First-principles data

When the (0001) facet of CaCuBi [P63/mmc] (terminated by a half-occupied layer of Ca over CuBi) is calculated with r2SCAN+rVV10, the Ca surface-atom displacement along the outward normal, referenced to the slab center is -0.47 Å.
We ran r2SCAN+rVV10 on the (001) surface of Cs6GaSb3 [P21/m] (ending in Cs over Cs and Sb) and found that its Cs surface-atom displacement along the outward normal, referenced to the slab center is 0.14 Å.
We ran r2SCAN on the (11-20) facet of Sr3Mg2In [P-3m1] (terminated by Sr3Mg2In over Sr3Mg2In) and found that its In surface-atom displacement along the outward normal, referenced to the slab center is -0.31 Å.
When the (101) surface of SrAg2GeF8 [P2/m] (ending in F over F) is calculated with r2SCAN, the F surface-atom displacement along the outward normal, referenced to the slab center is -0.72 Å.
We ran r2SCAN+rVV10 on the (021) facet of LaI3 (lanthanum(III) iodide) [Cmcm] (terminated by I over La) and found that its I surface-atom displacement along the outward normal, referenced to the slab center is -0.04 Å.
We ran r2SCAN on the (011) facet of YRhIr [Imma] (terminated by a half-occupied layer of Rh over Y) and found that its Rh surface-atom displacement along the outward normal, referenced to the slab center is -0.08 Å.
We ran r2SCAN+rVV10 on the (110) facet of InSe (indium(II) selenide) [Pnnm] (terminated by Se over Se and In) and found that its Se surface-atom displacement along the outward normal, referenced to the slab center is -0.59 Å.
When the (100) facet of Nb4CoP [P4/mcc] (terminated by a half-occupied layer of P over Nb) is calculated with r2SCAN, the P surface-atom displacement along the outward normal, referenced to the slab center is -0.21 Å.
We ran r2SCAN on the (101) surface of ZrFeSi [Pnma] (ending in ZrSi over Zr) and found that its Zr surface-atom displacement along the outward normal, referenced to the slab center is -0.12 Å and its Si surface-atom displacement along the outward normal, referenced to the slab center is -0.03 Å.
We ran r2SCAN+rVV10 on the (10-1) facet of HfSe2S [P21/m] (terminated by S over 2 Se) and found that its S surface-atom displacement along the outward normal, referenced to the slab center is -0.09 Å.
We ran r2SCAN on the (110) facet of HoH2 (holmium dihydride) [Fm-3m] (terminated by a half-occupied layer of HoH2 over HoH2) and found that its Ho surface-atom displacement along the outward normal, referenced to the slab center is -0.22 Å and its H surface-atom displacement along the outward normal, referenced to the slab center is 0.07 Å.
When the (110) facet of Ce4NS3Cl3 [Cmc21] (terminated by S over 2 Cl) is calculated with r2SCAN, the S surface-atom displacement along the outward normal, referenced to the slab center is -0.04 Å.
When the (110) surface of InGa2N3 [Cmc21] (ending in InGaN over N) is calculated with r2SCAN, the In surface-atom displacement along the outward normal, referenced to the slab center is -0.09 Å, the Ga surface-atom displacement along the outward normal, referenced to the slab center is -0.27 Å and the N surface-atom displacement along the outward normal, referenced to the slab center is 0.00 Å.
When the (001) facet of AuInSe2 [I-42m] (terminated by Au over 2 Se) is calculated with r2SCAN+rVV10, the Au surface-atom displacement along the outward normal, referenced to the slab center is -0.03 Å.
When the (100) facet of Zn4P6N12S [I-43m] (terminated by a half-occupied layer of P over 2 Zn) is calculated with r2SCAN, the P surface-atom displacement along the outward normal, referenced to the slab center is 0.17 Å.
We ran r2SCAN on the (10-10) surface of CaAl12Si4O27 [P-3] (ending in O over AlO, O and O) and found that its O surface-atom displacement along the outward normal, referenced to the slab center is -1.35 Å.